Formula & Space group & System & Functional & IP [eV] & lab value \\
\hline
(10$\bar{1}$0) gallium nitride surface & - & thickness t = 8.3 Å & vdW-DF2 & 5.91 & GaN (P63mc): ionisation energy 7.5 eV (p-type; sum of electron affinity and band gap) \\
(101) KAlTe$_{2}$ surface & I4/mcm & thickness t = 10.7 Å & LDA & 4.91 & - \\
cadmium telluride & - & thin film exposing the (110) face, ~14 Å thick & PBEsol & 5.24 & - \\
(010) alpha-vanadium(V) oxide surface & - & thickness t = 17.3 Å & PBEsol & 6.69 & - \\